crystal & symmetry & theory & theoretical electronic band gap [eV] \\
\hline
BeTaBO$_5$ & #129 & DFT-HSE06 & 5.37 \\